Computed values

Calculations on hexagonal Ti$_3$Pd$_3$SiP$_2$ (space group #189) with r²SCAN yield an E$_{form}$ of -0.9 eV atom⁻¹.

With r²SCAN, we obtain for monoclinic AgBiO$_2$ (space group #15) (nonmagnetic calculation) an E$_{form}$ of -0.8 eV atom⁻¹.

Calculations on Gd2Pt11 (space group P6/mmm) with PBE yield an E$_{form}$ of -0.6 eV atom⁻¹.

With HSE06+D3, we obtain for hexagonal Li$_4$NbS$_2$Cl$_3$ (space group #187) an E$_{form}$ of -1.9 eV atom⁻¹.

With r²SCAN+rVV10, we obtain for Eu3Be4Si2As2 (space group P-3m1) an E$_{form}$ of -0.6 eV atom⁻¹.

With HSE06, we obtain for orthorhombic Sc$_3$GaO$_6$ (space group #33) an E$_{form}$ of -3.3 eV atom⁻¹.

Calculations on KCr2F5 (space group P4/mmm) with r²SCAN+U+rVV10 yield an E$_{form}$ of -2.8 eV atom⁻¹.

With r²SCANh, we obtain for rutile TiO$_2$ an E$_{form}$ of -3.4 eV atom⁻¹. When TiO2 (P42/mnm) is measured, the formation enthalpy is -218 kcal/mol (rutile, 298 K).